First-principles data

scalar-relativistic LDA gives an isolated neutral Li–Hf atom pair (lowest electronic state found, relative to the separated-atom limit) (remark: not checked against measurements) an energy relative to the separated atoms at R = 0.4 Å of 677.4 eV, an energy relative to the separated atoms at R = 0.45 Å of 485.3 eV, an energy relative to the separated atoms at R = 0.5 Å of 354.1 eV and an energy relative to the separated atoms at R = 0.6 Å of 199.1 eV.
LAK + defect scattering theory predicts that As on Rh's site in Rh [Fm-3m] has a residual resistivity per atomic percent in the dilute limit of 3.71 μΩ cm per at.%.
r2SCAN gives the bcc Mo(110) / fcc Rh(111) junction (listed from the bottom up, matched at 5:6 surface cells, strained by up to 2.2%, each crystal's close-packed rows turned from the last one's by 19°) (remark: an idealized interface) a net Bader charge per unit area of the lower Mo of 4.2 e/nm² and a net Bader charge per unit area of the upper Rh of -4.2 e/nm².
r2SCAN + spin-orbit coupling gives Ca3Ag2Al7 [No. 166] (r2SCAN-relaxed structure) a specific Sharvin conductance, (0001) plane of 0.319 ×10¹⁵ S/m², a specific Sharvin conductance, (10-10) plane of 0.508 ×10¹⁵ S/m², a specific Sharvin conductance, (11-20) plane of 0.522 ×10¹⁵ S/m² and a specific Sharvin conductance, (10-11) plane of 0.503 ×10¹⁵ S/m².
r2SCAN predicts that a Ga atom (bonded to 4 O; 3.43 Å from the defect) at an O vacancy (charge +2; the missing O was bonded to 1 Ga and 2 Zn; nearest metals Zn at 2.1 Å, Zn at 3.1 Å, Zn at 3.3 Å, Zn at 3.4 Å and In at 3.4 Å) in low-density amorphous structure of InGaZnO4 at 5.24 grams per cubic centimetre (remark: not checked against measurements; a learned potential made the glass; includes a lasting rearrangement of the glass; without the cell's charged background, about 0.2 eV higher per unit of positive charge; with the core hole its sign may differ) has a Ga 1s BE shift (initial state only) vs. mean Ga BE of the defect-free film of 0.51 eV and an initial-state contribution to the Ga 1s binding energy shift, referenced to the same atom with no defect present of 0.31 eV.
r2SCAN + spin-orbit coupling + Boltzmann transport with a constant mean free path gives Pd5CdAs [No. 123] (r2SCAN-relaxed structure) (remark: not checked against measurements) a transverse orbital magnetoresistance Δρ/ρ at Bλ = 100 T nm (averaged over three axes) of 1.5 %, a transverse orbital magnetoresistance Δρ/ρ at Bλ = 1000 T nm (averaged over three axes) of 40 %, an orbital magnetoresistance with field parallel to current (average of three axes, B times mean free path = 100 T nm) of 0.52 % and an orbital magnetoresistance with field parallel to current (average of three axes, B times mean free path = 1000 T nm) of 12 %.
r2SCAN on HSE06 geometries gives Fe incorporated on the Si sublattice (FeSi) in β-Si3N4 (charge +1, spin 5/2, about Cs symmetry, nucleus: Si with 4 N at 1.72 to 1.74 Å, 3.03 Å from the atom with the most spin, mean of 4 alike) (remark: a state with opposed spins is lower; not HSE06's ground state) a net spin within the atom's Voronoi cell of 0.017 electrons.
LDA predicts that tetragonal (P42/nmc) Hf0.5Zr0.5O2 with Yb on 6.25% of the cation sites and compensating vacancies on 1.56% of the O sites (stress-free, one quasi-random Hf15Zr15Yb2O63 cell) (remark: not checked against measurements) has a pseudocubic lattice parameter, shortest axis of 5.028 angstrom, a bpc (apc ≤ bpc ≤ cpc) of 5.036 angstrom and a longest edge of the pseudocubic cell of 5.086 angstrom.
HSE06 predicts that the fluorine-on-oxygen substitutional defect in amorphous indium-gallium-zinc oxide (In:Ga:Zn molar ratio of 2:1:3) (on a fourfold-coordinated O site with Zn (1.98, 2.02 Å) and In (2.07, 2.23 Å) neighbors in the defect-free host) (remark: a learned potential made the glass; not checked against measurements; one site in one model; includes a lasting rearrangement of the glass) has a (1+/1−) transition level below the conduction band of -1.33 eV.
PBEsol + Boltzmann transport with a constant mean free path predicts that LiCa2Ge3 [Pnnm] (r2SCAN structure, axes c < a < b) (remark: the same calculation in r2SCAN missed its lab check; so anisotropic that a polycrystal's value can lie far from the mean; numerically unsure, as it hardly conducts in one direction) has a 295 K ordinary Hall coeff. (low field, B along a, − for electrons, + for holes) of 0.592 ×10⁻¹⁰ m³/C, a weak-field ordinary Hall coefficient at 295 K with the magnetic field along the b axis of 13.5 ×10⁻¹⁰ m³/C, a low-field ordinary RH (295 K, H ∥ c) of 9.59 ×10⁻¹⁰ m³/C and a direction-averaged ordinary low-field Hall coefficient RH at 295 K (negative for electrons) of 7.90 ×10⁻¹⁰ m³/C.
r2SCAN+rVV10 gives hydroxylated rutile SnO2(110), with 4.7 terminal OH and 4.7 bridging OH per nm², after replacing 4.7 OH per nm² by F (lateral cell area of 1.29 nm²) (remark: sensitive to the slab's thickness) a ⟨q_Bader⟩, added F, CN_Sn = 1 of -0.74 e and a r(F-Sn), average bond length for added F atoms bonded to 1 Sn of 1.957 angstrom.
r2SCAN-D4//ωB97X-D3(BJ) gives gaseous HfF(NMe2)3 (name: tris(dimethylamido)fluorohafnium) (remark: not checked against measurements) an ionisation energy (vertical) of 7.32 eV and an adiabatic ionisation potential (AIP) of 6.92 eV.
RPBE//r2SCAN+rVV10 gives the reaction RuO4 → RuO3* + O* on Ru(0001), with a quarter layer of O in hcp hollows (2×2) (1.01 nm² cell) (remark: r2SCAN+rVV10 missed its lab check on barriers; a lower, reacted state exists; its electronic state is in doubt) an Ea from the adsorbed state of 0.30 eV.
scalar-relativistic MP2 gives an isolated neutral Mg–I atom pair (lowest-energy spin-unrestricted solution found) (remark: unlike r2SCAN's) a number of spin-up minus spin-down electrons with the atoms 0.5 Å apart of 1.
non-spin-polarized r2SCAN+rVV10//rev-vdW-DF2 predicts that the reaction CNH2* → CNH* + H* on β-Mo2N(001) (remark: the same calculation in rev-vdW-DF2 missed its lab check; these minima needn't be the lowest) has a forward activation energy from the local minimum immediately preceding the transition state of 1.360 eV and a reverse barrier height measured from the first local minimum past the saddle point of 1.165 eV.
HSE06 on r2SCAN geometries gives an In atom (neighbours O at 2.12, 2.17, 2.19 and 2.22 Å; H at 1.83 Å; nearest metal In at 3.13 Å; 1.83 Å from the defect) at an O vacancy holding one H (charge +1; as H on metal; the missing O was bonded to 3 In; nearest metals In at 2.1 Å, In at 2.3 Å, In at 3.1 Å, In at 3.7 Å and In at 3.9 Å) in am-In2O3 (remark: such values missed their lab check, which had only other elements; a learned potential made the glass; includes a lasting rearrangement of the glass) a ¹¹⁵In NMR quadrupolar coupling parameter C_Q of 159 MHz and an EFG asymmetry parameter η of 0.56.
CCSD(T)//ωB97X-D3(BJ) gives the IrF3⁻ + OH channel of dissociative attachment to IrF3(OH) in the gas phase (remark: not checked against measurements; a ground state's spin is unsure) a thermochemical reaction threshold ΔE(0 K) of 0.21 eV.
r2SCAN predicts that an O atom (bonded to 2 In, 1 Ga and 1 Zn; 2.95 Å from the defect) at an O vacancy (charge 0; the missing O was bonded to 2 In and 2 Zn; nearest metals In at 2.1 Å, Zn at 2.1 Å, Zn at 2.6 Å, In at 3.2 Å and In at 3.5 Å) in In-Ga-Zn oxide (amorphous, 4:2:3 metal atomic ratio) (remark: not checked against measurements; a learned potential made the glass; it may ionize in a larger cell; includes a lasting rearrangement of the glass; with the core hole its sign may differ) has an O 1s BE shift (initial state only) vs. mean O BE of the defect-free film of 0.38 eV and an initial-state contribution to the O 1s binding energy shift, referenced to the same atom with no defect present of 0.30 eV.
PBEsol on HSE06 geometries gives Mo incorporated on the Hf sublattice (MoHf) in monoclinic HfO2 [No. 14] (charge -3, spin 1/2, about C1 symmetry, nucleus: O with 3 Hf at 2.09 to 2.19 Å and 1 Mo at 2.17 Å, 2.17 Å from the atom with the most spin) (remark: this charge is never the stable one) an isotropic part of the ¹⁷O hyperfine tensor of 2.84 MHz, a ¹⁷O dipolar hyperfine coupling T (A∥ = a_iso + 2T) of -3.66 MHz, an electric quadrupole interaction constant eQV_zz/h of O-17 of -1.59 MHz and a net spin within the atom's Voronoi cell of 0.040 electrons.
HISS gives a near-interface Ge dangling bond backed by three Ge, HfO2 on Ge(001) (0.7 Å into the Ge from interface 2, the lower (001) face of Ge against HfO2, total charge +1, reaction: Ge-H + H on an anion → bare Ge + H2) (remark: one path at one site in one model; the H2 is bound to the site; a doubtful saddle; no saddle lies above both ends; not checked against measurements) an activation barrier in the forward direction of 2.66 eV.
r2SCAN predicts that B-doped wurtzite AlN with B on 4.17% of cation sites ((0001) film, +1% biaxial strain, one Al46B2N48 SQS, lowest-barrier unconstrained switching path found, 48 f.u.) (remark: not checked against measurements) has a barrier height for polarization switching of 80.2 meV per formula unit.
ωB97M-V//ωB97X-D3(BJ) gives the gas-phase ion-pair formation e⁻ + HfCl2(NMe2) → HfCl2⁺ + NMe2⁻ + e⁻ (remark: not checked against measurements) a thermochemical reaction threshold ΔE(0 K) of 11.14 eV.
r2SCAN+rVV10 predicts that Al-substituted rutile TiO2 (8-f.u. supercell, 2 Al_Ti, 1 oxygen vacancy) (epitaxial (101) film at a biaxial strain of -1%, most stable of the arrangements tested, P1 structure) (remark: not checked against measurements) has an energy cost of straining the stress-free cell of 6.5 meV per formula unit and an average in-plane stress (tensile positive) of -3.6 GPa.
rev-vdW-DF2 gives an adlayer of CH on Si-terminated Mo3Si(110) (1.35 nm² cell) (remark: not checked against measurements) an average formation energy per adsorbate with respect to CH4 and H2 gases, 0.7 adsorbates/nm² of 1.29 eV, an average formation energy per adsorbate with respect to CH4 and H2 gases, 3.0 adsorbates/nm² of 1.27 eV, an average formation energy per adsorbate with respect to CH4 and H2 gases, 5.9 adsorbates/nm² of 1.34 eV, an average formation energy per adsorbate with respect to CH4 and H2 gases, 8.9 adsorbates/nm² of 1.42 eV and an average formation energy per adsorbate with respect to CH4 and H2 gases, 11.8 adsorbates/nm² of 1.50 eV.
PBEsol gives V_{Mo}-mediated Sn_{Mo} diffusion in bcc Mo (path: the lowest for long-range travel) (remark: this method missed its lab check) an activation energy for migration under hydrostatic strain, volume change -1.5% of 1.690 eV, an activation energy for migration under hydrostatic strain, volume change +1.5% of 1.680 eV, a minimum hopping barrier among orientations at ε_biaxial = -2% in the (110) plane of 1.585 eV, a minimum hopping barrier among orientations at ε_biaxial = +2% in the (110) plane of 1.613 eV, a migration energy at -1% strain under uniaxial stress along [100], most favorable orientation of 1.666 eV and a migration energy at +1% strain under uniaxial stress along [100], most favorable orientation of 1.669 eV.
HSE06 on r2SCAN geometries gives an O atom (bonded to 1 In, 2 Ga and 1 Zn; to 2 Ga and 1 Zn without the defect; 3.89 Å from the defect) at an O vacancy (charge +2; the missing O was bonded to 3 Ga; nearest metals Ga at 2.3 Å, Ga at 2.6 Å, Ga at 2.8 Å, Ga at 2.8 Å and Zn at 2.9 Å) in In-Ga-Zn oxide (amorphous, 1:3:2 metal atomic ratio) (remark: such values missed their lab check; a learned potential made the glass) a ¹⁷O NMR quadrupolar coupling parameter C_Q of 4.22 MHz.
HSE06 predicts that a single H substituting for one O in amorphous In–Zn oxide of composition In:Zn = 1:3 (mean over 10 sites with 1×In + 3×Zn around each) (remark: a learned potential made the glass; not checked against measurements; the RPA puts such levels lower in energy; some of its traps are shallow in r2SCAN, and may ionise in a larger cell) has an energy of the conduction band minimum relative to the (+1/-1) transition level, after any downhill hop at each charge of -1.04 eV.
PBEsol on HSE06 geometries gives N incorporated on the O sublattice (NO) in quartz (SiO2) [No. 154] (charge 0, spin 1/2, about C1 symmetry, nucleus: O with 2 Si at 1.61 to 1.62 Å, 2.74 Å from the atom with the most spin) an isotropic part of the ¹⁷O hyperfine tensor of 0.43 MHz, a ¹⁷O dipolar hyperfine coupling T (A∥ = a_iso + 2T) of -2.69 MHz, an electric quadrupole interaction constant eQV_zz/h of O-17 of -4.92 MHz and a net spin within the atom's Voronoi cell of 0.015 electrons.
LDA on rescaled PBEsol geometries predicts that the (4 3 -1) surface of MoSi2 (C11b structure, unreconstructed, vicinal to (110), lowest-energy edge termination in PBEsol at midway chemical potentials, whose least coordinated atom is Si with 5 neighbours, stoichiometric) (remark: not checked against measurements) has a surface energy of 2.62 J m-2.
r2SCAN predicts that an O atom (neighbours Zn at 1.94 Å (which has 4 O), Zn at 1.96 Å (4 O), Zn at 1.96 Å (4 O), In at 2.28 Å (6 O); 3.84 Å from the defect) at an O vacancy holding one H (charge +1; as H on metal; the missing O was bonded to 2 In and 2 Zn; nearest metals Zn at 2.0 Å, In at 2.2 Å, Zn at 2.2 Å, In at 2.3 Å and Ga at 3.7 Å) in In-Ga-Zn oxide (amorphous, 5:1:6 metal atomic ratio) (remark: such values missed their lab check; a learned potential made the glass) has a ¹⁷O NMR quadrupolar coupling parameter C_Q of 1.57 MHz and an EFG asymmetry parameter η of 0.66.
r2SCAN+rVV10 gives epitaxial Re strained to the in-plane lattice of Os(0001) (1-monolayer film) a vacuum level relative to the Fermi level of 5.34 eV, a minimum first-layer–substrate Os distance of 2.61 angstrom, a first-layer Bader charge per atom of 0.09 e, a layer-resolved Hirshfeld spin moment per atom of the top layer, absolute value of 0.00 μ_B and a first moment of the top layer's d-projected DOS relative to EF of -0.84 eV.
r2SCAN+rVV10 gives planar-constrained hexagonal h-AlN with 8.33% of the cations replaced by Ca and 8.33% by Si (epitaxially strained to the (0001) plane of the wurtzite phase at +3% biaxial strain, single Al40Ca4Si4N48 SQS) (remark: not checked against measurements) a film energy relative to the wurtzite-type film of 253.9 meV per formula unit.